According to PET-OMat-S (machine-learned potential), CsFeGaF₆ (P312) (remark: without LO-TO splitting) has a highest Γ-point phonon frequency of 476 cm-1.